Calculations on iridium monosilicide (IrSi) (Pnma) (stoichiometric compound) with RPBE + transition-state theory with r²SCAN vibrations (remark: the same calculation in r2SCAN missed its lab check on diffusion in compounds; the perfect crystal would probably distort at 0 K; a lower path may exist; the crystal distorts easily, so it may depend on the cell; may not be converged with the cell's size) yield an Arrhenius activation energy of the c-axis mass-transport diffusion coefficient of Ir (not the tracer coefficient) at 300 °C of 3.79 eV, a log10 of the mass-transport (non-tracer) diffusion coefficient of Ir along the c axis in cm²/s at 100 °C of -53.8, a log10 of the mass-transport (non-tracer) diffusion coefficient of Ir along the c axis in cm²/s at 300 °C of -35.9 and a log10 of the mass-transport (non-tracer) diffusion coefficient of Ir along the c axis in cm²/s at 400 °C of -30.9.